| Compound | Space group | Method | Shear modulus [GPa] | Young's modulus [GPa] |
|---|---|---|---|---|
| Ti₂Te | Pnma, No. 62 | r²SCAN | 59 | 151 |
| Sr16Mn7HfMo8O48 | P-1 | r2SCAN+U | 64 | 165 |
| CuPS | Pnma, No. 62 | r²SCAN | 44 | 112 |
| NbGeSb | P4/nmm | r2SCAN+rVV10 | 95 | 232 |
| SbAs₃Se₆ | P2₁/m, No. 11 | r2SCAN+rVV10 | 11 | 30 |
| K₃Ta₃O₆(BO₃)₂ | P-62m, No. 189 | r²SCAN | 65 | 172 |
| Ti2W | P-3m1 | GGA-PBEsol | 48 | 132 |
| Pd₂Ag₂Al | I4/mmm, No. 139 | GGA-PBEsol | 52 | 140 |
| Mg₃N₂ | P-3m1, No. 164 | r²SCAN | 49 | 130 |
| iridarsenite (IrAs₂) | - | r2SCAN+rVV10 | 113 | 279 |
| ordered HfGe₀.₂₅Si₁.₇₅ | P-1, No. 2 | r²SCAN | 96 | 233 |
| Zr₃TaN₄ | R-3m, No. 166 | r²SCAN | 159 | 402 |
| InO | I4/mmm, No. 139 | r²SCAN | 27 | 75 |
| MnAl₂ | I4/mmm, No. 139 | GGA-PBEsol | 89 | 222 |
| ordered Mg₀.₅Zn₀.₅O | Pmc2₁, No. 26 | r²SCAN | 46 | 124 |
| GaRuO₄ | P2₁/c, No. 14 | r²SCAN | 98 | 256 |
| ThSi2-type YSi₂ | I4₁/amd, No. 141 | r²SCAN | 20 | 56 |
| Sm₃BiO₆ | Ia-3, No. 206 | r²SCAN | 52 | 139 |
| ordered HgSe₀.₇₅S₀.₂₅ | P3₂21, No. 154 | r2SCAN+rVV10 | 14 | 35 |
| HfZr₂Mn₈Al | Cm, No. 8 | r²SCAN | 70 | 161 |
| Pt₂Cu | C2/m, No. 12 | r²SCAN | 80 | 217 |
| Pd₆Ag₅Sb | Pmmm, No. 47 | r²SCAN | 39 | 108 |
| GeNbTe₆ | Pm, No. 6 | r2SCAN+rVV10 | 16 | 41 |
| Mg2Sn2Sb3P | C2 | r2SCAN+rVV10 | 20 | 53 |